[LDA] Mo4Se3S5 (Cm), -3.6% biaxial strain in the (100) plane, other dimensions held: hole mass (harmonic mean over directions) = 1.044 m_e
[r2SCAN] cubic perovskite potassium lead tribromide (Pm-3m, cubic): hole mass (harmonic mean over directions) = 0.172 m_e
[mBJ] rhombohedral H2ZrTeO6 (R-3, rhombohedral) (remark: doubtful): hole mass (harmonic mean over directions) = 1.427 m_e
[LDA] tetragonal lead hafnium sulfide Pb3Hf2S7 (I4/mmm, tetragonal): hole mass (harmonic mean over directions) = 0.863 m_e
[PBEsol] rhombohedral Be3MgS3Se (R3m, rhombohedral): hole mass (harmonic mean over directions) = 0.538 m_e, shear modulus (Hill average) = 37.18 GPa, Young's modulus (Hill average) = 96.23 GPa, elastic constant C11 = 139.6 GPa, elastic constant C12 = 45.29 GPa
[PBE] NaInF4 (R-3m) (remark: doubtful): hole mass (harmonic mean over directions) = 4.934 m_e
[r2SCAN+D4] orthorhombic bismuth oxybromide (Pnma, orthorhombic), (001) in-plane biaxial strain of +1.5%: hole mass (harmonic mean over directions) = 1.114 m_e
[PBEsol] tetragonal Ga3B2N5 (I-4m2, tetragonal), applied [001]–[110] shear of +3%: hole mass (harmonic mean over directions) = 0.516 m_e, energy relative to the unstrained cell = 4.670 meV/atom, shear stress = 5.587 GPa
[PBEsol] monoclinic cadmium zinc vanadium sulfide CdZnV2S7 (C2, monoclinic): hole mass (harmonic mean over directions) = 1.102 m_e
[PBEsol] Li2TaNbO6 (R-3), -2% uniaxial strain along [1-100] (remark: doubtful): hole mass (harmonic mean over directions) = 1.637 m_e
[PBE] monoclinic magnesium cadmium zinc oxide Mg2CdZnO4 (Pm, monoclinic): hole mass (harmonic mean over directions) = 0.848 m_e
[TPSS] TlMnF3 (Pm-3m), +2.25% uniaxial strain along [001] (remark: doubtful): hole mass (harmonic mean over directions) = 3.072 m_e